Simulation summary

Compound & Symmetry & System & Functional & Remark & Result \\
\hline
non-crystalline In–Ga–Zn oxide with [In]:[Ga]:[Zn] = 4:2:3 & - & O atom (bonded to 2 In and 1 Ga at 1.88 to 2.22 Å), no defects, quench #3 & DFT-r2SCAN & such values missed their lab check; a learned potential made the glass & C_Q(¹⁷O) 2.80 MHz; electric field gradient asymmetry parameter 0.80 \\
hydrogen at the Σ5 (210)[001] symmetric tilt grain boundary in bcc tungsten & - & one segregated atom for every 0.90 nm² of boundary & DFT-r2SCAN & this method missed its lab check & lowest segregation energy, referenced to an interstitial site in bulk W (negative values favour segregation) -1.03 eV \\
two-atom system of uncharged Li and Ca in free space & - & lowest electronic state found, unrestricted calculation & scalar-relativistic MP2 & unlike r2SCAN's & net number of unpaired electrons at 0.7 Å 1; net number of unpaired electrons at 1.1 Å 1; net number of unpaired electrons at 1.2 Å 1; net number of unpaired electrons at 1.3 Å 1; net number of unpaired electrons at 1.4 Å 1; net number of unpaired electrons at 1.5 Å 1 \\
bixbyite In2O3 & - & titanium-on-indium substitution, In(C2) site, q = +1, without phonon-carrier scattering, n_def = 1e20 cm⁻³ & HSE06 (partly with r2SCAN force constants) + T-matrix and Boltzmann transport & the same calculation in r2SCAN missed its lab check on dopants that give free carriers; the defect's scattering is probably a little low & mean phonon-defect scattering rate at 0.5 THz (force-constant perturbation only) 0.0079 ns⁻¹; mean phonon-defect scattering rate at 1 THz (force-constant perturbation only) 0.14 ns⁻¹; mean phonon-defect scattering rate at 1.5 THz (force-constant perturbation only) 0.81 ns⁻¹; mean phonon-defect scattering rate at 2 THz (force-constant perturbation only) 3.1 ns⁻¹; mean phonon-defect scattering rate at 3 THz (force-constant perturbation only) 23 ns⁻¹; mean phonon-defect scattering rate at 4 THz (force-constant perturbation only) 36 ns⁻¹ \\
gas-phase reaction e + SiHFBr2 → SiHBr2 + F⁺ + 2e & - & - & r2SCAN-D4//ωB97X-D3(BJ) & not checked against measurements & thermodynamic threshold (T = 0 K) 23.86 eV \\
CsCl-type AlRu & - & zinc-on-aluminum substitution & DFT-r2SCAN & not checked against measurements & principal value of the isotropic elastic dipole tensor, P (positive = expansive) 0.1 eV \\
gas-phase dissociative ionization e⁻ + ZrCl(OMe)3 → Zr(OMe)3⁺ + Cl + 2 e⁻ & - & - & B2GP-PLYP-D3(BJ)//ωB97X-D3(BJ) & not checked against measurements & thermodynamic threshold (T = 0 K) 11.04 eV \\
atomic aluminum adsorbed as a layer on Ni(111) & - & A = 0.85 nm² & RPBE//rev-vdW-DF2 & not checked against measurements & mean energy of formation per adsorbate from Al(s) at 1.2 per nm² -0.31 eV; mean energy of formation per adsorbate from Al(s) at 9.4 per nm² -0.68 eV; mean energy of formation per adsorbate from Al(s) at 11.8 per nm² -0.65 eV; mean energy of formation per adsorbate from Al(s) at 14.2 per nm² -0.63 eV; mean energy of formation per adsorbate from Al(s) at 15.3 per nm² -0.60 eV; mean energy of formation per adsorbate from Al(s) at 18.9 per nm² -0.23 eV \\
aqueous cleavage of the Si-As bond of Si(OH)3-AsH2 (a cluster model of arsenic-doped silicon) by HF & - & 1 M etchant, 3 more waters treated explicitly, associative channel, distinct from the lowest-lying path found & ωB97M-V/C-PCM//B3LYP-D4 & this method missed its lab check & maximum Gibbs energy rise from the reactants or any minimum to a later transition state at 25 °C 64.3 kJ mol⁻¹ \\
zinc-blende InP & F-43m & gadolinium-on-indium substitution & DD-RSH-CAM & - & nearest-neighbour Gd–P distance, charge state 0 2.67 Å; off-center displacement of Gd (charge state 0) 0.15 Å \\
the gas-phase dissociative ionization e⁻ + Me-amd → CH3NCNCH3 + CH3⁺ + 2 e⁻ & - & parent molecule: the neutral radical of the N,N'-dimethylacetamidinato ligand & ωB97M-V//ωB97X-D3(BJ) & not checked against measurements & thermodynamic threshold (T = 0 K) 10.89 eV \\
hydroxylated rutile SnO2(110), with 4.7 terminal OH and 4.7 bridging OH per nm² & - & Hf atom (in Cl3Hf; bonded to 3 Cl, and to 2 O of the surface) of the adsorbed product of the step O-H* + HfCl4 → O-HfCl3* + HCl, θ = 0.78 nm⁻² & r2SCAN+rVV10 & the product may have lower forms & minimum bond distance r_min(Hf–Cl) 2.32 Å; Hf-Cl bond length (max) 2.49 Å; length of the shortest bond from hafnium to surface oxygen 1.89 Å; distance from Hf to the farthest surface O atom bonded to it 2.15 Å; z − z(top heavy atom of the adsorbate-free surface) 1.4 Å \\
Si3Ge (P-4m2) with Al on 2.08% of the Si sites (7.5×10²⁰ cm⁻³) & - & ordered alloy, periodic array of neutral dopants, site beside 2 Si and 2 Ge, at the undoped r2SCAN lattice, site symmetry mm2, no spin-orbit coupling & LAK on r2SCAN geometries & the same calculation in HSE06 missed its lab check; another form is close in energy, and other methods may prefer it & rigid-band optical effective mass of the undoped host along the c axis at the same hole density 0.359 m₀; Drude optical mass transverse to c for the rigid valence bands of the undoped host with the same number of holes 0.358 m₀ \\
two-atom system of uncharged Ar and Ba in free space & - & CM-frame energies, classical scattering off the repulsive wall of the lowest electronic state found & scalar-relativistic LDA & not checked against measurements & σMT(E = 100 eV) 5.08 Å²; σMT(E = 300 eV) 2.95 Å²; σMT(E = 1000 eV) 1.43 Å²; σMT(E = 3000 eV) 0.699 Å² \\
gaseous TaH & - & name: tantalum monohydride & binary-encounter-Bethe (BEB) theory on Hartree-Fock orbitals with an ωB97M-V threshold & not checked against measurements; its ionization threshold is unsure; Hartree-Fock's electronic state may differ from DFT's; a ground state's spin is unsure & k_ion (Maxwellian electrons, kBT = 2 eV) 1e-15 m³/s; k_ion (Maxwellian electrons, kBT = 3 eV) 5.1e-15 m³/s; k_ion (Maxwellian electrons, kBT = 5 eV) 2.1e-14 m³/s; k_ion (Maxwellian electrons, kBT = 10 eV) 7.4e-14 m³/s \\
non-crystalline In–Ga–Zn oxide with [In]:[Ga]:[Zn] = 2:1:2 & - & Ga atom (neighbours O at 1.82, 1.87, 1.91 and 1.96 Å; nearest metal Zn at 2.85 Å; 2.78 Å from the defect) at an O vacancy (charge +2; the missing O was bonded to 1 In and 2 Ga; nearest metals Ga at 2.6 Å, In at 2.7 Å, Ga at 2.8 Å, Zn at 3.3 Å and Ga at 3.3 Å) & HSE06 on r2SCAN geometries & such values missed their lab check; a learned potential made the glass & C_Q(⁷¹Ga) 36.4 MHz; electric field gradient asymmetry parameter 0.61 \\